Compound  System  Theory  Remark  Result
Fd-3m Ge_(1−x)In_x with x = 0.781% (3.4×10²⁰ substitutional In atoms per cm³)  periodic dopants in charge state q = 0, undoped lattice parameters from r2SCAN, w/o SOC, CB edge taken as E_c(L)  LAK on r²SCAN geometries  not checked against measurements  energy shift of the top of the valence band on doping, with the cores of the host atoms lined up 0.088 eV; spectral weight P_Km(k) of the valence band edge state 93 %; In character at the top of the valence band 2.9 %; host-core-aligned shift of the conduction band minimum (CBM) with doping 0.026 eV; unfolded weight at the conduction band edge E_c 97 %; In character of the CBM 0.2 %
CuAu-I Ga0.5Al0.5As  F substituting for As, ordered phase of the alloy  r²SCAN with HSE06 band edges  such peaks were too low in GaN  luminescence band maximum for radiative capture of an electron by the defect with charge +2 0.72 eV